Simulation summary

| compound | case | method | remark | result |
|---|---|---|---|---|
| unsupported 6-cation-layer HfO₂ (100) slab cleaved from the monoclinic P21/c phase | double-sided HCl adsorption, 1 per side per 27 Å² cell | r2SCAN+rVV10 | not checked against measurements; sensitive to the arrangement of H | magnitude of the difference between its faces' vacuum levels 0.01 eV; change in ionisation energy from the bare film (from the bulk band edge, mean of both faces) 0.77 eV |
| T-phase (P42/nmc) Hf₀.₅Zr₀.₅O₂ (110) film with 6 layers of metal ions and vacuum on both sides | indices defined for lattice constants 3.6, 3.6, 5.2 Å, hafnium and zirconium occupying alternate planes, double-sided adsorption with 2 NH₃ per side in a 26 Å² cell | r2SCAN+rVV10 | not checked against measurements; it may have no barrier to the lower form; sensitive to the arrangement of H; only metastable | magnitude of the difference between its faces' vacuum levels 0.00 eV; change in ionisation energy from the bare film (from the bulk band edge, mean of both faces) -2.60 eV |
| a free-standing (101) film of 5 cation layers cut from tetragonal (P42/nmc) ZrO2 | indexed on a 3.6 × 3.6 × 5.2 Å cell, with 1 H2O taken up on each face per 45 Å² cell | LDA on r2SCAN+rVV10 geometries | not checked against measurements; sensitive to the arrangement of H | magnitude of the difference between its faces' vacuum levels 0.00 eV |